Computed values

Cu [Fm-3m], (001) surface, 7.1 Å film by DFT-PBEsol → vacuum work function 4.61 eV; vs experimental value: work function 4.59 eV (fcc, single crystal, (001) face)
Mg$_{2}$Hg(100) slab [Pnma], 9.2 Å thick by DFT (LDA) → vacuum work function 3.00 eV
ZnSb$_{2}$(001) slab [Pa$\bar{3}$], 9.8 Å thick by DFT (LDA) → vacuum work function 4.27 eV
ordered W$_{0.25}$Mo$_{0.75}$(100) slab [C2/m], 4.4 Å thick by DFT-r2SCAN → vacuum work function 4.47 eV